silicon (amorphous, hydrogenated, 10 at.% H, cell formula H$_{12}$Si$_{108}$), reaction Si-Si + HCl → Si-Cl + H-Si of one molecule with one Si-Si bond, at one 2.41 Å bond picked as typical, with the attacked Si bonded to 4 Si, and the leaving Si to 4 Si at angles of 90°, 107° and 118° to the bond, in the product
functional: r2SCAN+rVV10
remark: a learned potential made the glass
distance of the leaving Si from the Si under attack: 3.52 angstrom
internuclear distance r between the attacked silicon and the chlorine of the attacking molecule: 2.11 angstrom
distance of the transferred hydrogen atom from the molecule's chlorine atom: 4.47 angstrom
interatomic distance between the departing Si and the migrating H: 1.51 angstrom